DFT results

Crystal  Case  Method  Remark  Result
OH-terminated α-cristobalite SiO₂(101), 4.9 single SiOH/nm²  reaction O-H* + MoOCl4 → O-MoCl4(OH)* (addition across a double bond), 1.63 nm² cell  RPBE//r2SCAN+rVV10  not checked against measurements; a higher saddle may lie on the way  activation barrier from the adsorbed state 1.22 eV; transition state energy with respect to the isolated reactants 1.51 eV; ΔE‡_rev 0.65 eV; overall activation energy, largest rise from any state to a later one 1.51 eV
amorphous InGaZnO4 (cooled at 270 K/ps)  Ga atom (neighbours O at 1.81, 1.83, 1.89 and 1.93 Å; H at 2.04 Å; nearest metal Zn at 3.13 Å; 2.04 Å from the defect) at interstitial H (charge 0; as H on metal; nearest metals Zn at 1.8 Å, Ga at 2.0 Å, Zn at 2.7 Å, In at 3.1 Å and Ga at 3.1 Å)  LAK on r2SCAN geometries  a learned potential made the glass; the structure isn't a minimum in HSE06; this form is never the stable one in HSE06  integrated s spin density within the atom's PAW sphere -0.008 electrons; spin-up minus spin-down p occupancy of the atom's PAW sphere -0.005 electrons; d-projected spin population within the atomic PAW sphere 0.011 electrons